GGA-PBEsol run on SrCaBi2F10 (No. 5) finished: hole effective mass (harmonic mean over directions) = 2.185 m0, maximum zone-centre phonon frequency ω_max of the modelled cell = 423.3 cm-1
GGA-PBEsol run on RbBe4As3 (No. 123) finished: hole effective mass (harmonic mean over directions) = 0.246 m0, arithmetic mean of the Voigt and Reuss shear moduli = 33.94 GPa, polycrystalline Young's modulus (Hill) = 82.56 GPa, c11 = 137.3 GPa, c12 = 6.51 GPa
r²SCAN run on Na4LiInO4 (C2) (remark: doubtful) finished: hole effective mass (harmonic mean over directions) = 1.822 m0
WC run on Mg2HgZn2Te5 (R3m) finished: hole effective mass (harmonic mean over directions) = 0.180 m0
GGA-PBEsol run on Mg3ZnSeTe3 (No. 6) finished: hole effective mass (harmonic mean over directions) = 0.364 m0
r²SCAN run on CdPbBr6 (R-3) finished: hole effective mass (harmonic mean over directions) = 0.624 m0
WC run on NaBaHgBi (No. 216) (remark: doubtful) finished: hole effective mass (harmonic mean over directions) = 0.191 m0
AM05 run on Rb2AgInI4 (P2/m) (remark: doubtful) finished: hole effective mass (harmonic mean over directions) = 1.031 m0
r²SCAN run on Rb2SnBrI3 (No. 71) finished: hole effective mass (harmonic mean over directions) = 0.133 m0
r²SCAN+D4 run on Cs4KCuO2Se (P4/mmm) (remark: doubtful) finished: hole effective mass (harmonic mean over directions) = 2.259 m0
r²SCAN run on Ba3WO6 (No. 148) (remark: doubtful) finished: hole effective mass (harmonic mean over directions) = 3.994 m0
TASK run on Sn2GeSTe2 (No. 156) finished: hole effective mass (harmonic mean over directions) = 1.634 m0
WC run on Sc2InAlN4 (No. 166) finished: hole effective mass (harmonic mean over directions) = 0.632 m0
revTPSS run on GaBAsSb (No. 24) finished: hole effective mass (harmonic mean over directions) = 0.143 m0
HSE run on Cs2K2TiTe4 (No. 21) (remark: doubtful) finished: hole effective mass (harmonic mean over directions) = 1.956 m0
GGA-PBEsol run on CdMg3O4 (No. 166) (remark: doubtful) finished: hole effective mass (harmonic mean over directions) = 0.952 m0
TASK run on BeCd5Te6 (R3) finished: hole effective mass (harmonic mean over directions) = 0.359 m0
BEEF-vdW run on Al4Se3S (No. 8) (remark: doubtful) finished: hole effective mass (harmonic mean over directions) = 0.784 m0
BEEF-vdW run on LuNbSe4 (P2/c) finished: hole effective mass (harmonic mean over directions) = 0.305 m0
r²SCAN+D3(BJ)-ATM run on CaAl2Ga2O7 (No. 2) (remark: doubtful) finished: hole effective mass (harmonic mean over directions) = 1.801 m0
LDA run on AlGa3Se4F4 (No. 156) finished: hole effective mass (harmonic mean over directions) = 0.470 m0
HSE run on Mg2PbSnTe4 (No. 10) (remark: doubtful: the gap is so narrow that the bands may be inverted) finished: hole effective mass (harmonic mean over directions) = 0.275 m0
r²SCAN+D4 run on Mg3AlGaS6 (No. 160) finished: hole effective mass (harmonic mean over directions) = 0.877 m0
optB88-vdW run on Ga2Al3P3As2 (No. 160) finished: hole effective mass (harmonic mean over directions) = 0.242 m0